Computed values

OH-terminated amorphous SiO2 (4.1 OH nm⁻²), HfCl4 adsorbed on a full inhibitor layer of HCOOH (bound by HCOOH + OH* → CHO2* + H2O; 4.1 per nm²), 1.45 nm² surface unit cell | optB88-vdW//r²SCAN+rVV10 (remark: not checked against measurements; one patch of a glass that a learned potential made; the slab has a lower form) | molecular adsorption energy, E(surface + molecule) − E(surface) − E(molecule): -1.27 eV
TiN (100), bare, trimethylamine adsorbed, 1.16 nm² surface unit cell | RPBE//r²SCAN+rVV10 (remark: not checked against measurements) | molecular adsorption energy, E(surface + molecule) − E(surface) − E(molecule): 0.08 eV
clean Ru(0001), Hf(NO3)4 adsorbed on a full inhibitor layer of acetic acid (bound by AcOH → C2H3O2* + ½ H2; 7.6 per nm²), less one molecule per cell,, 1.57 nm² surface unit cell | optB88-vdW//r²SCAN+rVV10 (remark: not checked against measurements; the adsorbed precursor has a lower state, perhaps behind a barrier; the adsorbed precursor is ionized, so this holds only at about one per cell) | molecular adsorption energy, E(surface + molecule) − E(surface) − E(molecule): -1.02 eV
clean W(110), aniline adsorbed, 1.13 nm² surface unit cell | optB88-vdW//r²SCAN+rVV10 (remark: not checked against measurements) | molecular adsorption energy, E(surface + molecule) − E(surface) − E(molecule): -2.91 eV
clean Mo(110), H2 adsorbed on a full inhibitor layer of methanethiol (bound by MeSH → CH3S* + ½ H2; 7.8 per nm²), 1.54 nm² surface unit cell | rev-vdW-DF2//r²SCAN+rVV10 (remark: r2SCAN+rVV10 missed its lab check on layers' densities and losses) | molecular adsorption energy, E(surface + molecule) − E(surface) − E(molecule): -0.05 eV
amorphous Si3N4 with surface densities of 4.3 NH2 and 4.3 NH per nm², tricarbonyl(1,3-cyclohexadiene)ruthenium adsorbed on a full inhibitor layer of butanal (bound by butanal → C4H8O*; 0.9 per nm²), 1.16 nm² surface unit cell | HSE06-D3(BJ)//r²SCAN+rVV10 (remark: not checked against measurements; one patch of a glass that a learned potential made; the slab has a lower form) | molecular adsorption energy, E(surface + molecule) − E(surface) − E(molecule): -0.90 eV
amorphous Al2O3 with 7.2 OH per nm², HfCl4 adsorbed on a full inhibitor layer of (dimethylamino)trimethylsilane (bound by SiMe3(NMe2) + H* → SiC3H9* + C2H7N; 2.7 per nm²), 1.11 nm² cell | ωB97M-V//r²SCAN+rVV10 (remark: not checked against measurements; one patch of a glass that a learned potential made; the slab has a lower form) | molecular adsorption energy, E(surface + molecule) − E(surface) − E(molecule): -1.08 eV
clean Cu(111), bis(cyclopentadienyl)cobalt adsorbed on a full inhibitor layer of acetic acid (bound by AcOH → C2H3O2* + ½ H2; 6.7 per nm²), less one molecule per cell,, 1.48 nm² surface unit cell | r²SCAN+rVV10 (remark: not checked against measurements) | molecular adsorption energy, E(surface + molecule) − E(surface) − E(molecule): -0.81 eV